| compound | system | method | remark | isotropic ¹¹⁹Sn hyperfine coupling constant A_iso [MHz] | anisotropic ¹¹⁹Sn hyperfine coupling constant b (A∥ = a + 2b) [MHz] |
|---|---|---|---|---|---|
| rutile tin dioxide | substitutional aluminum impurity at the tin site, charge 0, spin 1/2, about C2v symmetry, nucleus: Sn with 6 O at 2.06 to 2.09 Å, 4.86 Å from the atom with the most spin, mean of 4 alike | DD-PBE0 on HSE06 geometries | the isotropic part lacks core polarization | 11.0 | -0.60 |